Computed values

According to rev-vdW-DF2, the band of the Zn-O stretch of OH bonded to Zn (mixed with the Zn-O stretch of O bonded to Si and Zn; motion of the slab's own bonds; one mode per cell) at the reacting site before the step Zn-O-H* + Hf(NMe2)4 → Zn-O-Hf(NMe2)3* + HNMe2 (earlier: ZnMe2 binds at O-H and loses Me as CH4, then H2O replaces the grafted group's Me with OH, releasing CH4) on α-cristobalite SiO2(101) with 4.9 single silanols per nm² (1.6 nm² cell) has a mean internuclear distance r of the bonds taking part in the stretch of 1.813 Å.